Simulation summary

## Ge$_4$STe$_3$ (space group Pm), +4.5% biaxial strain in the (010) plane
LDA results
volume: 26 Å³/atom